BaMgAl3 (space group No. 22) by MACE-MPA-0 (machine-learned potential) -> frequency of the highest optical mode at Γ in the computed cell 292.0 cm-1
K2PdCl3Br (space group No. 38) by PET-OMat-S (machine-learned potential) -> frequency of the highest optical mode at Γ in the computed cell 312.1 cm-1
Be2Hg4Te5Se (space group No. 8) by PBEsol -> frequency of the highest optical mode at Γ in the computed cell 472.3 cm-1, alloy formation enthalpy from the Cmc21 parent compounds BeHg2Te3 and BeHg2Se3 0.621 meV/atom
Ga4AsP3 (space group Amm2) by PET-OMat-S+D3(BJ) (machine-learned potential) -> frequency of the highest optical mode at Γ in the computed cell 385.5 cm-1, alloy formation enthalpy from the P42/mnm parent compounds GaAs and GaP 6.085 meV/atom
MgCdS2 (space group No. 12) by PBEsol -> frequency of the highest optical mode at Γ in the computed cell 402.8 cm-1
RbHSe (space group No. 2) by r2SCAN -> frequency of the highest optical mode at Γ in the computed cell 2364 cm-1
Sn2Bi2TeS4 (space group No. 8) by PBEsol -> frequency of the highest optical mode at Γ in the computed cell 229.2 cm-1, alloy formation enthalpy from the Cm parent compounds Sn2Bi2Te5 and Sn2Bi2S5 2.370 meV/atom
LaAgTe2 (space group P-421m), on the lattice of TbAgTe2 by PBEsol -> frequency of the highest optical mode at Γ in the computed cell 187.1 cm-1
Zn6S5O (space group Pm) by HSE06 -> frequency of the highest optical mode at Γ in the computed cell 457.0 cm-1, alloy formation enthalpy from the R3m parent compounds ZnO and ZnS 63.87 meV/atom
SiC (space group C2/m) by GFN1-xTB (tight binding) -> frequency of the highest optical mode at Γ in the computed cell 871.8 cm-1
ZrRhP (space group No. 216) by PBEsol -> frequency of the highest optical mode at Γ in the computed cell 309.7 cm-1
Tl2SBr3Cl3 (space group No. 42) by HSE06 -> frequency of the highest optical mode at Γ in the computed cell 328.1 cm-1